Calculated properties

| formula | space group | case | functional | thermoelectric power (TEP) at 300 K with doping of 1e+18 per cubic centimetre [μV/K] | thermoelectric power (TEP) at 300 K with doping of 1e+19 per cubic centimetre [μV/K] | thermoelectric power (TEP) at 300 K with doping of 1e+20 per cubic centimetre [μV/K] | thermoelectric power (TEP) at 300 K with doping of 1e+21 per cubic centimetre [μV/K] |
|---|---|---|---|---|---|---|---|
| K2Cd(SeO3)2 | No. 166 | electrons in the conduction band | r2SCAN+SOC | -458 | -264 | -103 | -91 |